trigonal HgZnBiI [#156] by PET-MAD-S 1.6+D3(BJ) (machine-learned potential) -> lowest ω_opt(Γ) (< 0 if imaginary) 17.77 1/cm
antifluorite dicalcium germanide, +4.5% biaxial (001) strain at constant perpendicular cell length by DFT-PBE -> lowest ω_opt(Γ) (< 0 if imaginary) 125.5 1/cm